Crystal & Space group & Case & Method & Remark & Result & measured \\
\hline
TiNi$_{2}$Pt intermetallic & P4/mmm & (001) biaxial strain, ε = +1.5% & N12 & - & ⟨v$_{F}$⟩ 1.683 10⁵ m/s; energy difference ΔE with respect to the unstrained lattice 4.921 meV/atom; direction-averaged in-plane stress σ$_{ip}$ (positive for tension) 4.407 GPa & - \\
barium cadmium bismuth chloride (BaCdBiCl) & P4/nmm & - & HSE06 & doubtful & calculated minimum direct band gap 0.237 eV & - \\
TlFeSe2 & C2/m & -1% uniaxial strain along [010] & vdW-DF & not the ground state; doubtful & calculated energy gap 0.0 eV & unstrained TlFeSe2 (C2/m): band gap 0.68 eV (electrical conductivity vs temperature) \\
titanium palladium germanide (TiPd$_{4}$Ge$_{3}$) & I4/mmm & - & r2SCAN & - & C$_{33}$ 156.7 GPa; C$_{44}$ 14.48 GPa; Hill-averaged Poisson ratio 0.443; polycrystalline longitudinal sound velocity 4.248 km s⁻¹; transverse sound velocity v$_{t}$ of the polycrystalline aggregate 1.358 km s⁻¹; Debye temperature (elastic) 185.2 K & - \\
Na$_{2}$La$_{2}$SbCl$_{5}$ & I4/mmm & under 1 GPa & PBE0-1/3 & - & calculated minimum direct band gap 1.373 eV & - \\
Ag$_{3}$TaSeTe$_{3}$ & R3m & - & PBEsol & - & calculated density 7.864 g/cc; avg. NN distance r$_{NN}$ 2.645 Å; a-axis lattice constant 12.07 Å; lattice parameter c 4.853 Å; average distance from the Ag site to its 5 nearest neighbors 2.889 Å & - \\
Sc3SbSe2Te4 & Pm & - & BEEF-vdW & - & electron band mass 0.79 mₑ & - \\
Fe$_{5}$Pt$_{4}$Co intermetallic & P4/mmm & - & OFR2 & - & density of states within about 0.2 eV of the Fermi energy 0.651 states/eV per atom; spin polarization near E$_{F}$ -48.88 %; highest spin magnetic moment among all atomic sites 3.075 μB & - \\
KLiCrO4 & I-4 & +2% biaxial strain in the (001) plane, other dimensions held & HSE03 & - & calculated minimum direct band gap 4.372 eV & - \\
NbO3 & P21/m & - & r2SCAN+D3(BJ) & - & average volume per atom 10 A^3/atom & - \\
Ba3EuTi4O10 & I4/mmm & - & rMS-RPBEl & - & density of states within about 0.4 eV of the Fermi energy 0.543 states/eV per atom; spin polarization near E$_{F}$ 51.42 %; highest spin magnetic moment among all atomic sites 6.573 μB & - \\
UV2 & Fd-3m & - & N12 & - & density of states within about 0.2 eV of the Fermi energy 2.103 states/eV per atom & - \\